Calculated properties

rev-vdW-DF2 with spin-orbit coupling run on 4-layer stack of WSi2N4 in AbBcBbA BcCaCcB CaAbAaC BcCaCcB stacking, sites lettered from the bottom, anions in capitals (remark: not checked against measurements) finished: mean electrostatic potential at layer 2's atoms minus layer 1's (from the bottom) = 140.5 mV, mean electrostatic potential at layer 3's atoms minus layer 2's (from the bottom) = 136.4 mV, mean electrostatic potential at layer 4's atoms minus layer 3's (from the bottom) = -137.2 mV